| Formula | Space group | System | Method | E_f(V_X) for the least electronegative element X [eV] | Vacancy-induced change in total magnetic moment [μB] |
|---|---|---|---|---|---|
| CHf2N | R-3m, #166 | neutral vacant Hf site | DFT-r2SCAN | 4.64 | 0.00 |